Computed values

Crystal & Case & Method & Remark & Result \\
\hline
W at the Σ17 (410) symmetric tilt grain boundary ([001] tilt axis) in fcc Cu & solute coverage of one atom per 0.79 nm² & r2SCAN & not checked against measurements & energy change on moving the solute from a substitutional site in bulk Cu to the free-surface site where cleavage leaves it 0.82 eV \\
germanium at the commensurate interface between Cu(111) and the Ta-terminated (0001) surface of trigonal Ta2N & interfacial solute density of one atom per 0.72 nm², 13:9 surface cells in coincidence at 13.9°, Ta2N side strained by -1.2% and -1.2% & r2SCAN & not checked against measurements; an idealized interface, with no sites tried inside the Ta2N; the conductor would break within itself first & ΔE_seg^s, bulk Cu substitutional site → Cu fracture surface (negative if segregation is favored) -0.82 eV \\
P at the coincidence-site interface formed by Cu(111) and wurtzite-type AlN(0001) with Al termination & interfacial solute density of one atom per 0.72 nm², 13:9 surface cells in coincidence at 13.9°, AlN side strained by -2.2% and -2.2% & r2SCAN & not checked against measurements; an idealized interface, with no sites tried inside the AlN; the conductor would break within itself first; includes a transfer of charge that parted faces wouldn't have & surface segregation energy, substitutional solute in bulk Cu to the AlN fracture surface, negative if bound -2.44 eV \\
Ag at the coincidence interface of Cu(111) with Mo(110) & one solute atom per 1.11 nm², matched at 10:8 surface cells, rotated by 5.3°, Mo strained by 0.3% and -1.7% & r2SCAN & not checked against measurements; an idealized interface, with no sites tried inside the Mo; the conductor would break within itself first & free-surface segregation energy E_seg (substitutional site in bulk Cu → Mo fracture surface, negative if bound) -0.51 eV \\
Ge at the coincidence interface of Cu(111) with Si-terminated 3C-SiC(111) & one solute atom per 0.72 nm², matched at 13:9 surface cells, rotated by 13.9°, SiC strained by -1.4% and -1.4% & r2SCAN & not checked against measurements; an idealized interface, with no sites tried inside the SiC; the conductor would break within itself first; includes a transfer of charge that parted faces wouldn't have & surface segregation energy, substitutional solute in bulk Cu to the SiC fracture surface, negative if bound -1.46 eV \\
iridium at the coincidence-lattice interface between the (111) face of Cu and the (0001) face of Ru & 0.72 nm² of interface per solute atom, supercell with 13:12 surface cells, rotation angle 16.1°, in-plane strains in Ru of -2.7% and -2.7% & r2SCAN & not checked against measurements; an idealized interface, with no sites tried inside the Ru; the conductor would break within itself first & ΔE_seg^s, bulk Cu substitutional site → Cu fracture surface (negative if segregation is favored) 0.15 eV \\
aluminum at the coincidence-lattice interface between the (111) face of Cu and the (110) face of W & 1.11 nm² of interface per solute atom, supercell with 10:8 surface cells, rotation angle 5.3°, in-plane strains in W of -0.3% and -2.3% & r2SCAN & not checked against measurements; an idealized interface, with no sites tried inside the W; the conductor would break within itself first & free-surface segregation energy E_seg (substitutional site in bulk Cu → W fracture surface, negative if bound) 0.27 eV \\